Calculated properties

InY3N4 (space group #221) was studied in r2SCAN, where its volume equals 14.2 Å^3/atom.
SnGeO3 (space group #148) was studied in HSE06+D3, where its volume equals 14.2 Å^3/atom.
AlZnAsTe (space group #31) was studied in r2SCAN, where its volume equals 25.5 Å^3/atom.
CdHg3O4 (space group #215) was studied in HSEsol, where its volume equals 16.8 Å^3/atom.